Simulation summary

At the DFT-r2SCAN level, an O atom (of a hydroxyl; neighbours Zn at 2.06 Å (which has 4 O), Zn at 2.07 Å (4 O), In at 2.24 Å (6 O); H at 0.969 Å; 0.97 Å from the defect) at interstitial H (charge -1; as a hydroxyl; nearest metals Zn at 2.6 Å, Zn at 2.7 Å, In at 2.7 Å, In at 2.9 Å and Zn at 3.4 Å) in amorphous InGaZnO4 (remark: such values missed their lab check; a learned potential made the glass; it may ionize in a larger cell; metals trap two of the electrons, and in HSE06 such forms are almost never as stable as charge +1) shows a ¹⁷O quadrupole coupling C_Q (eQV_zz/h) of -6.15 MHz and an electric field gradient asymmetry parameter of 0.26.